First-principles data

DFT-HSE06 gives Rh4Sb4SeS3 in R3 a CBM effective mass of 1.61 m0.
vdW-DF3-opt1 predicts that C7H11NO4 in P21 (P = 1 GPa) (remark: doubtful) has a CBM effective mass of 3.58 m0.
PBEsol+D3(BJ) gives KO in P63/mmc a CBM effective mass of 1.13 m0.
DFT-HSE06 gives ZnAl2O4 spinel in Fd-3m ([110] axis strained uniaxially by +1%) a CBM effective mass of 0.36 m0.
DFT-PBEsol gives CaTeO3 in P21/c a CBM effective mass of 0.98 m0.
DFT-PBEsol predicts that Mg2Pb3S3Se2 in Imm2 (+2% biaxial strain in the (001) plane, other dimensions held) has a CBM effective mass of 0.24 m0.
HSE06+D3 predicts that PN2Cl5 in P1 (P = 1.5 GPa) (remark: doubtful) has a CBM effective mass of 2.52 m0.
DFT (LDA) predicts that Na2BeGeP2 in P3m1 has a CBM effective mass of 0.37 m0.
DFT-PBEsol predicts that MgHgCdS3 in P3m1 has a CBM effective mass of 0.10 m0.
rVV10 gives Xe in Im-3m (P = 2 GPa) a CBM effective mass of 0.31 m0.
PBEsol+D3(BJ) gives C22Cl14 in C2/m a CBM effective mass of 1.44 m0.
DFT-PBEsol gives MgP4O8 in P-1 (remark: doubtful) a CBM effective mass of 3.49 m0.
DFT-PBEsol predicts that CdHfF6 in R-3 has a CBM effective mass of 0.62 m0.
rSCAN gives Ca9Te2SeC9 in P-62m a CBM effective mass of 1.19 m0.
When unstrained As2Te3 (C2/m) is measured, the electron mass is 0.36 m_e (300 K). r2SCAN+D3(BJ) predicts that alpha-As2Te3 ([001]–[010] shear strain: +3%) has a CBM effective mass of 0.15 m0.
DFT-r2SCAN gives Ge2C3 in C2/m (on the lattice of Si2C3) a CBM effective mass of 0.53 m0.